{"compound": "InGaZnO4 (amorphous, quench rate = 270 K/ps)", "system": "O atom (bonded to 2 Ga and 1 Zn; 3.09 Å from the defect) at interstitial H (charge -1; as H on metal; nearest metals Ga at 1.5 Å, Zn at 2.5 Å, In at 2.6 Å, Zn at 2.9 Å and In at 3.3 Å)", "method": "DFT-r2SCAN", "remark": "such values missed their lab check; a learned potential made the glass; usually not the lowest form at this charge", "C_Q(¹⁷O) [MHz]": 5.60, "quadrupolar asymmetry parameter ηQ": 0.71}